[HSE06 on r2SCAN geometries] amorphous phase of In-Ga-Zn-O with 4:1:1 cation stoichiometry, O atom (bonded to 1 In and 2 Ga; 2.60 Å from the defect) at interstitial H (charge +1; as a hydroxyl; nearest metals Ga at 2.7 Å, Ga at 2.7 Å, In at 2.8 Å, In at 2.8 Å and In at 3.0 Å) (remark: such values missed their lab check; a learned potential made the glass): C_Q(¹⁷O) = 5.92 MHz
[HSE06 on r2SCAN geometries] amorphous InGaO_x (In/Ga = 1/5), O atom (bonded to 1 In and 2 Ga; 3.33 Å from the defect) at interstitial H (charge +1; as a hydroxyl; nearest metals Ga at 2.3 Å, In at 2.6 Å, Ga at 2.7 Å, In at 2.9 Å and In at 2.9 Å) (remark: such values missed their lab check; a learned potential made the glass; the sign means little, as η is near 1): C_Q(¹⁷O) = 5.39 MHz